Simulation summary

Formula & Case & Method & Remark & Nearest-neighbor C-Sn distance (charge state 0) [Å] & Δr(C) from the lattice site, q = 0 [Å] & Nearest-neighbor C-Sn distance (charge state -1) [Å] & Δr(C) from the lattice site, q = -1 [Å] & Nearest-neighbor C-Sn distance (charge state -2) [Å] & Δr(C) from the lattice site, q = -2 [Å] \\
\hline
tetragonal SnO & carbon replacing oxygen (C_O) & HSE06 & this charge state isn't settled & 2.16 & 0.03 & 2.16 & 0.02 & 2.16 & 0.02 \\